Computed values

BEEF-vdW gives AuBa₂N (112̄0) in No. 160 (slab thickness = 7.9 Å) a computed electronic band gap of 0.61 eV.
RS-DDH gives Te at the Br position (TeBr) in Br₂ClY in No. 12 (1/16 substitution) (remark: doubtful) a computed largest energy gap near the Fermi level of 3.143 eV.